Calculated properties

Ge1 O8 Si1 Sn1 Zr1 [#2]; PBEsol (remark: doubtful: the cell and its end members may not have kept one structure); energy relative to the composition-weighted average of SnGe2SiO8 and Zr2SnSiO8 in their P-1 forms: 0.783 meV atom⁻¹
Ge1 Os2 Ru2 Sn3 [#1]; AM05; volume per atom: 16.3 Å3/atom
rosiaite-type PbSb2O6, (11-20) facet, 8.1 Å thick; HSE06@PBE; E_vac − E_CBM: 4.68 eV
S1 Se1 Sn1 [#156], freestanding sheet, 1 layer thick; revPBE+D3(BJ) (remark: doubtful); valence band maximum below the vacuum level: 6.18 eV
C3 Hf1 N1 Zr3 [#160], Na_Hf, 1/4 substitution; r2SCAN (remark: doubtful: it includes the strain energy of another functional's geometry); substitution energy E_sub: 4.96 eV
NiSb2 [Pnnm]; LDA; E_f: -0.15 eV per atom [measured: formation enthalpy -74.1 kJ/mol (ε)]
In1 N2 Sc1 [#123], (110) facet, 9.1 Å thick; PBE; valence band maximum below the vacuum level: 3.65 eV
epsilon-AuSn2, (001) facet, 11.8 Å thick; PBEsol; surface energy: 0.62 J/m^2
Nb1 O8 Sc2 Ta1 [#71], (001) facet, 6.8 Å thick; MACE-MPA-0+D3(BJ) (machine-learned potential); surface energy: 0.71 J/m^2
Mg1 N2 Zr1 [#166], (11-20) facet, 8.0 Å thick; PBE; mean nearest-neighbour (NN) spacing: 2.150 Å; slab thickness between the outermost nuclei: 6.306 Å; minimum interatomic distance: 2.101 Å
WMoO4 [Cm], sheet, 2 layers; PBEsol+U; valence band maximum below the vacuum level: 6.49 eV
zinc-blende InSb [#216], Si_In, 1/16 substitution; MACE-MPA-0+D3(BJ) (machine-learned potential); substitution energy E_sub: 0.87 eV
Br1 P1 Sn1 [#8]; GLLB-SC (remark: doubtful); harmonic mean of the directional hole effective masses: 0.378 m0
Ge1 Mg6 Si1 Sn1 [#44]; PBE (remark: doubtful: it includes the strain energy of another functional's geometry); energy relative to the composition-weighted average of Mg6SiGe2 and Mg6SiSn2 in their Immm forms: 6.160 meV atom⁻¹
TaMo3Se8 [Cm], sheet, 1 layer; LDA; density of electronic states g(E) within roughly 0.2 eV on either side of the Fermi level: 0.419 states/eV per atom
In2 N1 P1 [#156], (11-20) facet, 7.8 Å thick; PBE; valence band maximum below the vacuum level: 5.26 eV